DFT results

Within HSE, LaLuTa2N4O2 (space group Fmm2) (remark: doubtful: the cell and its end members may not have kept one structure) is found to have a mixing energy relative to LaTaN₂O and LuTaN₂O in the Fmmm structure of 1.665 meV per atom.